DFT results

magnesium disulfate in P-1
functional: DFT-r2SCAN
crystal density: 2.46 g/cm³
energy relative to the most stable decomposition products: -72 meV atom⁻¹
cohesive energy of the solid: 4.54 eV atom⁻¹